r2SCAN gives ordered Ba0.5Ca0.5Se (P6_3/mmc) a volume of 31 Å³ per atom.